Calculated properties

The reaction O-Zr(NMe2)3* + H2O + H2O → O-Zr(NMe2)2(OH)* + HNMe2 + H2O (co-reactant's ligand exchange; following O-H* + Zr(NMe2)4 → O-Zr(NMe2)3* + HNMe2; the grafted Zr is bonded to one O and one OH of the surface) on α-cristobalite SiO$_2$(101) surface with a single-silanol density of 4.9 nm⁻² (1.63 nm² surface cell) was studied in RPBE//r2SCAN+rVV10 (remark: not checked against measurements), where its joint adsorption energy of the two molecules in the pre-reaction state, bound if negative equals -0.13 eV, its energy of the separated products relative to the separated reactants equals -0.90 eV, its E$_{rxn}$ with the gaseous product still adsorbed, relative to the separated reactants equals -0.48 eV and its energy change on desorption of both gaseous reaction products equals -0.42 eV.

Within r2SCAN+rVV10, the etch step *HfF5 + *O + HF(g) + H2O(g) → *HfF5-F + *O-H + H2O(g) (HF splitting its H-F bond over HfF5 and O, with H2O as the proton's relay) on amorphous HfO2 with 6.7 F per nm² (at a site where one Hf atom starts bonded to F at 1.89, F at 2.06, F at 2.09, F at 2.15, F at 2.16, O at 1.96 Å, 1.19 nm² cell) (remark: not checked against measurements; one patch of a glass that a learned potential made; one site of one small amorphous model; the surface is metastable, as it has a lower form) is found to have a ΔE$_{co}$-ads of the two molecules prior to reaction (negative means binding) of -2.04 eV, a ΔE (separated reactants → separated products) of -0.58 eV, a best-site net reaction energy including product desorption, relative to the separated reactants of -0.89 eV and an energy change from the separated reactants to the products as adsorbed, desorption not included of -1.58 eV.